* free-standing (001) slab of polar orthorhombic (Pca21) HfO$_2$ with 6 cation layers, polar axis c, with 1 × (OH⁻ added on the positive face and H⁺ added on the negative face) per 26 Å² cell: one-shot HSE06 on r2SCAN+rVV10 orbitals and geometries (remark: not checked against measurements; sensitive to the arrangement of H; the k-mesh can miss a band edge) E$_{ea}$ relative to the bulk conduction-band edge (positively polarised face) 1.41 eV, electron affinity E$_{vac}$ − E$_C$ (bulk E$_C$, surface with negative bound polarization charge) 1.31 eV